Within r2SCAN+rVV10, AlBiSr2Se5 (space group Cmc21) is found to have a specific heat cv at 298 K of 0.266 kJ/(kg K).

CeSrN2 (space group R-3m) was studied in r2SCAN, where its specific heat cv at 298 K equals 0.347 kJ/(kg K).

α-VTeO4 (space group P21/c) was studied in r2SCAN+U+rVV10, where its specific heat cv at 298 K equals 0.454 kJ/(kg K).

Within r2SCAN, SrZrSi2O7 (space group C2) is found to have a specific heat cv at 298 K of 0.538 kJ/(kg K).

Ga2Te3 (gallium sesquitelluride) (space group I41md) was studied in r2SCAN+rVV10, where its specific heat cv at 298 K equals 0.230 kJ/(kg K).

Within r2SCAN+rVV10, Y2SeS2 (space group Immm) is found to have a specific heat cv at 298 K of 0.361 kJ/(kg K).

Within r2SCAN, monoclinic zirconium(IV) oxide is found to have a specific heat cv at 298 K of 0.457 kJ/(kg K).

Na2CrF4 (space group P21/c) was studied in r2SCAN+U, where its specific heat cv at 298 K equals 0.884 kJ/(kg K).

Within r2SCAN, BaGeB2S6 (space group P1) is found to have a specific heat cv at 298 K of 0.474 kJ/(kg K).

RbH2Cl3 (space group C2/c) was studied in r2SCAN, where its specific heat cv at 298 K equals 0.580 kJ/(kg K).

Within r2SCAN, orthorhombic disilver chromate is found to have a specific heat cv at 298 K of 0.418 kJ/(kg K).

Mg2Ta2VO8 (space group C2/c) was studied in r2SCAN+U, where its specific heat cv at 298 K equals 0.408 kJ/(kg K).

Sn2Ru3Ta2 (space group R3m) was studied in r2SCAN, where its specific heat cv at 298 K equals 0.182 kJ/(kg K).

Pb2(CO3)Br2 (space group P4/mbm) was studied in r2SCAN, where its specific heat cv at 298 K equals 0.247 kJ/(kg K).

Within r2SCAN, PdAgBaF6 (space group P1) is found to have a specific heat cv at 298 K of 0.430 kJ/(kg K).

Within r2SCAN, YScO3 (yttrium orthoscandate) (space group Ibca) is found to have a specific heat cv at 298 K of 0.538 kJ/(kg K).

Within r2SCAN+U, Fe11O12 (space group P-1) is found to have a specific heat cv at 298 K of 0.588 kJ/(kg K).

V2O5 (divanadium pentoxide) (space group C2/m) was studied in r2SCAN+rVV10, where its specific heat cv at 298 K equals 0.681 kJ/(kg K).

Within r2SCAN, PtFeZr2Sb2 (space group I-42d) is found to have a specific heat cv at 298 K of 0.208 kJ/(kg K).

CsZn2BO3Cl2 (space group R32) was studied in r2SCAN, where its specific heat cv at 298 K equals 0.442 kJ/(kg K).

Within r2SCAN+rVV10, Ac2SiI2 (space group R-3m) is found to have a specific heat cv at 298 K of 0.165 kJ/(kg K).

Within r2SCAN, breyite (monocalcium silicate) is found to have a specific heat cv at 298 K of 0.728 kJ/(kg K).

Ga2AuCuO4 (space group P-6m2) was studied in r2SCAN, where its specific heat cv at 298 K equals 0.336 kJ/(kg K).

Within r2SCAN+rVV10, TlTbS2 (space group R-3m) is found to have a specific heat cv at 298 K of 0.221 kJ/(kg K).